gas-phase abstraction pathway from TaI$_{5}$ + GeH$_{3}$ to TaI$_{4}$ + GeH$_{3}$I by ωB97X-D3(BJ) -> Ta Hirshfeld charge (first product) 0.28 e, length of the new germanium–iodine bond in the second reaction product 2.49 angstrom, Mayer bond order of the second product's new germanium–iodine bond 1.04, Ge Hirshfeld charge (product 2) 0.27 e